boron phosphate (P1) by MS2 (remark: doubtful: it includes the strain energy of another functional's geometry) => energy relative to the P3121 order 100.3 meV/atom